Li2CaGe (Fm-3m), (110) surface, 11.6 Å film
functional: r2SCAN+D3(BJ)-ATM
remark: doubtful
vacuum work function: 2.91 eV

Ni4CuSe8 (F-43m), (001) surface, 9.9 Å film
functional: r²SCAN
vacuum work function: 5.35 eV

CrVTaC2 (11-20) (R3m), 5.9 Å film
functional: GGA-PBEsol
vacuum work function: 3.95 eV

Ga3Pt2Sc3, (10-10) surface slab, about 12 Å thick (on the ordered crystal's own axes), with Pd for the outermost Pt
functional: GGA-PBEsol
vacuum work function: 3.61 eV

Al4Co5Fe, (110) surface slab, about 8 Å thick, with Sn for the outermost Al
functional: vdW-DF2
vacuum work function: 4.55 eV

CaNbRh2 (P4/mmm), (110) surface, 4.4 Å film
functional: r2SCAN+D3(BJ)
vacuum work function: 3.51 eV

Cu2V (11-20) (P6/mmm), 8.3 Å film
functional: LDA
vacuum work function: 5.25 eV

Sn2TaSe6, neutral Se antisite on the Sn site in a sheet, 27-atom cell
functional: vdW-DF3-opt2
vacuum work function: 5.37 eV

Ga2HfY2 (100) (P4/mbm), 18.2 Å film
functional: v2-sregTM
vacuum work function: 3.25 eV

ZnIrMg (110) (I4mm), 8.9 Å film
functional: GGA-PBEsol
vacuum work function: 4.45 eV

Zr8CN2 (010) (C2/m), 3.8 Å film
functional: HSE
vacuum work function: 3.33 eV

MoTa3N4 (110) (P2/m), 7.5 Å film
functional: r²SCAN
vacuum work function: 4.38 eV

ZrCaP (100) (P4/nmm), 14.4 Å film
functional: HSE
vacuum work function: 3.45 eV

Au2IrMg3 (110) (P4/mmm), 4.4 Å film
functional: optB86b-vdW
vacuum work function: 3.82 eV

La4YSn3 (I4/mcm), (101) surface, 11.1 Å film
functional: GGA-PBEsol
vacuum work function: 3.14 eV

Zn2Rh3Sb (11-20) (P-3m1), 6.5 Å film
functional: SCAN+rVV10
vacuum work function: 4.86 eV